We ran DFT-PBEsol on hexagonal VSi₂ (under biaxial strain of +2% in the (0001) plane) and found that its strain normal to the (0001) plane is -0.619 %.

When RbAu4In2 (I4/mcm) (+1.6% uniaxial strain along [001]) is calculated with DFT-PBE, the uniaxial stress, positive in tension is 1.507 GPa.